Formula  System  Method  Remark  Result
bare (0001) face of ruthenium  reaction [C5H14NSi]* + HfCp2Cl2 → Cl* + [C5H14NSi]Hf(C5H5)2Cl* (HfCp2Cl2 = dichlorobis(cyclopentadienyl)hafnium) at a full inhibitor layer of (dimethylamino)trimethylsilane (bound by SiMe3(NMe2) → SiC5H14N* + ½ H2; 1.9 per nm²), lateral cell area: 1.57 nm²  rev-vdW-DF2//r²SCAN+rVV10  not checked against measurements; an unconfirmed saddle  transition-state energy referenced to the reactants at infinite separation 1.11 eV; energy barrier with respect to the adsorbed state 1.61 eV
amorphous SiO2 with 4.1 OH per nm²  reaction [C6H4N3]* + Ru(EtCp)2 → EtCp* + [C6H4N3]Ru(EtCp) (Ru(EtCp)2 = bis(ethylcyclopentadienyl)ruthenium) at a full inhibitor layer of benzotriazole (bound by benzotriazole + OH* → C6H4N3* + H2O; 2.1 per nm²), less one molecule per cell,, 1.45 nm² cell  HSE06-D3(BJ)//r²SCAN+rVV10  not checked against measurements; from a constrained structure, not a true saddle; one patch of a glass that a learned potential made; the reference layer relaxed to a lower form; the slab has a lower form  transition-state energy referenced to the reactants at infinite separation 1.88 eV; energy barrier with respect to the adsorbed state 2.82 eV
bare (110) face of tungsten  reaction HfCpCl3 → C5H4Cl3Hf* + H* (by C-H scission; HfCpCl3 = trichloro(cyclopentadienyl)hafnium) at a full inhibitor layer of acetylacetone (enol) (bound by Hacac → C5H7O2* + ½ H2; 2.7 per nm²), lateral cell area: 1.48 nm²  r²SCAN+rVV10  not checked against measurements  transition-state energy referenced to the reactants at infinite separation 2.44 eV; energy barrier with respect to the adsorbed state 3.01 eV; inhibitor-induced shift in transition-state energy (inhibited minus uninhibited surface, each at its best site) 5.34 eV; ΔE_rxn (separated reactants → adsorbed products) 1.57 eV
a-Al₂O₃ (7.2 OH/nm²)  reaction Mo(cht)(CO)3 → Mo(cht)(CO)2* + CO (Mo(cht)(CO)3 = tricarbonyl(cycloheptatriene)molybdenum) at a full inhibitor layer of acetic acid (bound by AcOH + OH* → C2H3O2* + H2O; 5.4 per nm²), lateral cell area: 1.11 nm²  ωB97M-V//r²SCAN+rVV10  not checked against measurements; a surface atom is drawn up, over an unknown barrier; from a constrained structure, not a true saddle; one patch of a glass that a learned potential made; the reference layer relaxed to a lower form; the slab has a lower form  transition-state energy referenced to the reactants at infinite separation 2.66 eV; energy barrier with respect to the adsorbed state 3.46 eV; inhibitor-induced shift in transition-state energy (inhibited minus uninhibited surface, each at its best site) 2.48 eV
amorphous Si3N4 with 4.3 NH2 and 4.3 NH per nm²  reaction N-H* + HfI4 → N-HfI3* + HI at a full inhibitor layer of butanal (bound by butanal → C4H8O*; 0.9 per nm²), 1.16 nm² cell  rev-vdW-DF2//r²SCAN+rVV10  not checked against measurements; its edge-sharing tetrahedra may be unusually reactive; one patch of a glass that a learned potential made; the slab has a lower form  transition-state energy referenced to the reactants at infinite separation -1.03 eV; energy barrier with respect to the adsorbed state 0.46 eV; inhibitor-induced shift in transition-state energy (inhibited minus uninhibited surface, each at its best site) 0.08 eV
bare (111) face of copper  reaction Ru(EtCp)(NC4H4) → Ru(EtCp)* + NC4H4* (Ru(EtCp)(NC4H4) = (ethylcyclopentadienyl)(pyrrolyl)ruthenium), lateral cell area: 0.88 nm²  r²SCAN+rVV10  this method missed its lab check on barriers  transition-state energy referenced to the reactants at infinite separation -0.27 eV
amorphous HfO2 with 6.7 OH per nm²  reaction O-H* + HfCp(NMe2)3 → O-Hf(C5H5)(NMe2)2* + HNMe2 (HfCp(NMe2)3 = (cyclopentadienyl)tris(dimethylamido)hafnium) at a full inhibitor layer of bis(dimethylamino)dimethylsilane (bound by SiMe2(NMe2)2 + H* → SiC4H12N* + C2H7N; 1.7 per nm²), 1.19 nm² cell  ωB97M-V//r²SCAN+rVV10  not checked against measurements; one patch of a glass that a learned potential made  transition-state energy referenced to the reactants at infinite separation 0.78 eV; energy barrier with respect to the adsorbed state 1.71 eV; inhibitor-induced shift in transition-state energy (inhibited minus uninhibited surface, each at its best site) 2.59 eV
bare TiN(100)  reaction Mo(PhEt)2 → Mo(PhEt)* + PhEt* (Mo(PhEt)2 = bis(ethylbenzene)molybdenum) at a full inhibitor layer of aniline (bound by aniline → C6H6N* + ½ H2; 4.5 per nm²), less one molecule per cell,, 1.78 nm² cell  r²SCAN+rVV10  not checked against measurements; a structure isn't fully relaxed; from a constrained structure, not a true saddle  transition-state energy referenced to the reactants at infinite separation 4.48 eV; inhibitor-induced shift in transition-state energy (inhibited minus uninhibited surface, each at its best site) 4.50 eV